a regular Zn-O bond near the interface of amorphous SiO2 on amorphous InGaZnO4, 0.6 Å into the amorphous SiO2 from interface 1, total charge 0, reaction: Zn-O + HCl → Zn-Cl + H-O by HSE06 (remark: one path at one site in one model; not checked against measurements) -> energy change from the isolated neutral site and gaseous HCl to the initial state 0.14 eV, TS energy referenced to the separated reactants, neutral site and gas-phase HCl 2.70 eV, energy of the final state with respect to the neutral site plus free HCl 2.36 eV
oxygen vacancy near the interface between a HfO₂/SiO₂ stack and Si₀.₇₅Ge₀.₂₅(001) strained to the silicon lattice, 0.3 Å into the Si0.75Ge0.25 from interface 1, the upper (001) face of Si0.75Ge0.25 against SiO2, total charge 0, reaction: among the atoms of Si-Si + HCl, a step that breaks Si-Si and O-H and forms Si-H and Si-H by HISS (remark: one path at one site in one model; not checked against measurements) -> energy change from the isolated neutral site and gaseous HCl to the initial state -0.94 eV
ordinary C–C bond in the vicinity of the interface of SiO₂ with the polar surfaces of 4H-SiC (model 4), 1.1 Å into the 4H-SiC from interface 1, the Si face, (0001), of 4H-SiC against SiO2, total charge 0, reaction: C-C + HCl → C-Cl + H-C by HSE06 (remark: one path at one site in one model; not checked against measurements) -> energy change from the isolated neutral site and gaseous HCl to the initial state 1.23 eV, energy of the final state with respect to the neutral site plus free HCl 5.46 eV
regular Si-Si bond site in the near-interface region of SiO₂ on (001)-oriented Si₀.₇₅Ge₀.₂₅ pseudomorphically strained to Si, 1.6 Å into the Si0.75Ge0.25 from interface 1, total charge 0, reaction: Si-Si + HCl → Si-Cl + H-Si by r²SCAN (remark: one path at one site in one model; not checked against measurements) -> energy change from the isolated neutral site and gaseous HCl to the initial state 0.52 eV, energy of the final state with respect to the neutral site plus free HCl 0.99 eV
regular homopolar Si-Si bond near the Si₄O₅N₂/Si(001) interface, 1.0 Å into the Si from interface 1, total charge 0, reaction: among the atoms of Si-Si + HCl, a step that breaks Si-Si and Cl-H and forms Si-H, Si-Cl and Si-H by HISS (remark: one path at one site in one model; not checked against measurements) -> energy change from the isolated neutral site and gaseous HCl to the initial state -0.03 eV, energy of the final state with respect to the neutral site plus free HCl 0.27 eV